{"compound": "FeHf₃Sc₃As₂", "space_group": "P6̄2m", "method": "r²SCAN", "formation enthalpy [eV per atom]": -0.70}
{"compound": "CuLi₃F₆", "space_group": "Pna2₁", "method": "r²SCAN", "Cu 3d orbital occupancy per atom": 8.7, "copper 3d band centre (filled states only, valence band top at zero) [eV]": -3.10, "F 2p orbital occupancy per atom": 5.7, "fluorine 2p band centre (filled states only, valence band top at zero) [eV]": -1.90}